a collision-limit estimate on ωB97M(2)//PBE0-D3(BJ) with Lindemann falloff run on the gas-phase reaction Al(N(CH3)2)2F → Al(N(CH3)2)F + N(CH3)2 (remark: not checked against measurements) finished: log10 of an upper bound on the rate constant in s⁻¹ (300 °C, in 100 Pa of N2) = -15.0